[rev-vdW-DF2] splitting of Ti(C6H6)(NH3)* into Ti(C6H6)* + NH3* on the mixed nitrogen/titanium-terminated TiN(100) surface (remark: this method missed its lab check; the saddle has no imaginary mode on a rigid slab): activation barrier from the adsorbed reactant = 0.27 eV
[rev-vdW-DF2//r2SCAN+rVV10] H-terminated GaN(0001) apart from the reaction site, reaction NH2* + H* → NH3(g) (recombinative desorption) at two neighbouring top atoms (In-NH2 and Ga-H), H on three top atoms in four, 1.05 nm² cell (remark: not checked against measurements; the surface rearranged as it relaxed): reaction energy (to the separated products) = 1.75 eV, reaction energy (to the adsorbed products, before desorption) = 0.10 eV, desorption energy of the gaseous product = 1.66 eV
[r2SCAN+rVV10] SiMe3(OEt) adsorbed on 4H-SiC(0001), with one OH on each top Si atom, coverage 1.02 per nm², intact (remark: an idealized termination): deformation energy of the surface = 0.13 eV, deformation energy of the adsorbate = 0.05 eV, interaction energy of the deformed adsorbate and surface = -0.76 eV, nonlocal dispersion term of the adsorption energy = -0.41 eV
[r2SCAN+rVV10//rev-vdW-DF2] Ni2Si (space group Pnma), (110) surface, outer planes as cut: Ni/Ni/Si/Si at depths of 0.0/0.4/0.5/0.7 Å, axes: 5.0 × 3.7 × 7.0 Å (remark: not checked against measurements): work function = 4.88 eV; vs experiment: Ni2Si (Pnma): work function = 4.9 eV